[r2SCAN meta-GGA] intermetallic CuRu3 (111) surface [Pm-3m, cubic], film 8.6 angstroms in thickness (remark: doubtful: it includes the strain energy of another functional's geometry): surface energy γ = 2.0 J m⁻²
[GGA-PBE] Nb2BP [P63/mmc], (11-20) surface, 8.4 Å film: surface energy γ = 2.8 J m⁻²
[r2SCAN meta-GGA] intermetallic ZrLi (100) surface [P4/nmm, tetragonal], film 7.5 angstroms in thickness (remark: doubtful: it includes the strain energy of another functional's geometry): surface energy γ = 1.2 J m⁻²
[r²SCAN+rVV10] iron tetraboride (010) surface [Pnnm, orthorhombic], film 5.3 angstroms in thickness (remark: doubtful: it includes the strain energy of another functional's geometry): surface energy γ = 4.2 J m⁻²